Compound & System & Functional & Remark & Result \\
\hline
Cl-covered Si(001)-2×1, strained by −1.5% in its plane & reaction H(g) + Cl* → HCl(g) (abstraction by a radical) at a surface Si atom, 2.29 nm² cell & HSE06-D3(BJ)//r2SCAN+rVV10 with a ωB97M-V cluster correction & r2SCAN+rVV10 missed its lab check on barriers & activation barrier (from the adsorbed state) 0.51 eV; transition-state energy (relative to the separated reactants) 0.53 eV; reverse barrier (from the adsorbed products) 1.06 eV; overall barrier (largest rise from any state to a later one, desorption included) 0.53 eV \\
the aqueous cleavage of the Si-O bond of Si(CH2NH2)(OH)2-OSiH3 (a cluster model of a low-k film or a silane's monolayer) by F⁻ & 3 further explicit waters, etchant at 1 mol/L, associative path & ωB97M-V/SMD//B3LYP-D4 & this method missed its lab check & electronic energy of the reactant complex relative to the separated reactants -83.2 kJ/mol; electronic energy of the first transition state relative to the separated reactants (Si-F forms) -49.8 kJ/mol; electronic energy of the intermediate relative to the separated reactants (adduct) -68.1 kJ/mol; electronic energy of the second transition state relative to the separated reactants (Si-O breaks) -28.6 kJ/mol; electronic energy of the product complex relative to the separated reactants -67.2 kJ/mol \\